DFT results

| Crystal | Space group | Theory | Remark | net spin moment [μB/atom] |
|---|---|---|---|---|
| PbGe(BO3)2 | R-3, rhombohedral | r2SCAN meta-GGA | - | 0.00 |
| LaGaSe2 | Pm | HSE06 hybrid DFT | - | 0.00 |
| Bi3W2SbO12 | P1, triclinic | r2SCAN meta-GGA | - | 0.00 |
| Zn2Ga2O5 | Cmcm | r2SCAN meta-GGA | - | 0.00 |
| alpha-arsenic telluride | C2/m, monoclinic | r2SCAN+D4 | - | 0.00 |
| half-Heusler ErNiBi | - | HSE06 hybrid DFT | 4f moments left out | 0.00 |
| Mg2Zn3SeS4 | Cm | r2SCAN meta-GGA | - | 0.00 |
| Pr3O4Br | Cmcm, orthorhombic | HSE06 hybrid DFT | 4f moments left out | 0.00 |